Computed values

[r²SCAN+rVV10] monoclinic C₇H₈ClNO₃S [No. 9]: C 2p orbital occupancy per atom = 2.8, mean energy of the filled carbon 2p states measured from the valence band edge = -4.41 eV, H 1s orbital occupancy per atom = 0.6, mean energy of the filled hydrogen 1s states measured from the valence band edge = -5.56 eV, O 2p orbital occupancy per atom = 4.9, mean energy of the filled oxygen 2p states measured from the valence band edge = -2.63 eV
[r²SCAN+U] orthorhombic B₃CoLaO₇ [No. 67]: E above hull = 0.0 meV per atom, density ρ = 5.13 g/cm³